transition state of the gas-phase protolysis SiH(N(CH3)2)(OCH3)2 + CH3OH → Si(N(CH3)2)(OCH3)3 + H2, on the singlet potential energy surface by ωB97X-D3(BJ) => H-H distance (forming bond) 1.12 Å, H-H Mayer bond order (forming bond) 0.39